Simulation summary

## InGaZnO₄ in the amorphous state, O atom (bonded to 1 Ga and 3 Zn; 3.73 Å from the defect) at interstitial H (charge +1; as a hydroxyl; nearest metals Zn at 2.3 Å, Zn at 2.4 Å, Zn at 2.5 Å, In at 2.5 Å and In at 2.7 Å)
LAK on r²SCAN geometries results
remark: such values missed their lab check; a learned potential made the glass
quadrupole coupling C_Q of ¹⁷O: -1.86 MHz